Calculated properties

- aqueous [WF7]⁻, capped octahedral, singlet: B3LYP-D4/C-PCM with 12 explicit outer waters mean bond length from W to F 1.907 Å, number of hydrogen bonds donated to the outer waters 0.00, number of hydrogen bonds accepted from the outer waters 3
- aqueous [WOF3(H2O)2] complex, octahedral structure, 2S + 1 = 2: B3LYP-D4/C-PCM with 12 explicit outer waters mean bond length from W to F 1.966 Å, mean bond length from W to oxo 1.714 Å, mean bond length from W to water 2.162 Å, number of hydrogen bonds donated to the outer waters 4, number of hydrogen bonds accepted from the outer waters 4